Task: estimate the PBEsol result for wurtzite AlN with Gd on 33.3% of the cation sites ((0001) film at +1% biaxial strain, one quasi-random Al32Gd16N48 cell, lowest unconstrained path found for polarization reversal in 48 formula units) (remark: not checked against measurements).
Answer: ferroelectric switching barrier 32.0 meV per formula unit